DFT results

Q: What does DFT-r2SCAN give for PoS3Sr4 [#221]?
A: The density is 4.385 g/cm³, the mean distance to the nearest neighbour is 3.143 Å, the lattice constant a is 6.285 Å, the mean distance from Po to its 6 nearest neighbours is 3.143 Å and the mean distance from S to its 6 nearest neighbours is 3.143 Å.

Q: What does DFT-PBEsol give for Cd3HgS4Sn4 [#8]?
A: The density is 6.532 g/cm³, the mean distance to the nearest neighbour is 2.674 Å, the lattice constant a is 11.98 Å, the lattice constant b is 7.935 Å, the lattice constant c is 7.227 Å and the β of the conventional cell is 122.4 °.

Task: estimate the DFT-r2SCAN result for Mg4S2SeTe [#99].
Answer: density 3.658 g/cm³, mean distance to the nearest neighbour 2.570 Å, lattice constant a 3.872 Å, lattice constant c 11.14 Å and mean distance from the Mg site to its 6 nearest neighbours 2.760 Å

Q: What does DFT-PBEsol give for N4NbZr3 [#47]?
A: The density is 7.659 g/cm³, the mean distance to the nearest neighbour is 2.244 Å, the lattice constant a is 3.194 Å, the lattice constant b is 4.505 Å, the lattice constant c is 6.367 Å and the mean distance from the Nb site to its 6 nearest neighbours is 2.250 Å.